| Compound | Case | Functional | Remark | Electric quadrupole interaction constant C_Q(⁶⁷Zn) [MHz] |
|---|---|---|---|---|
| amorphous InGaZnO4 quenched at 3 K/ps | Zn atom (bonded to 5 O; 3.17 Å from the defect) at interstitial H (charge +1; as a hydroxyl; nearest metals Ga at 2.3 Å, Ga at 2.4 Å, In at 2.6 Å, Ga at 3.0 Å and Ga at 3.0 Å) | HSE06 on r2SCAN geometries | such values missed their lab check; a learned potential made the glass | -21.8 |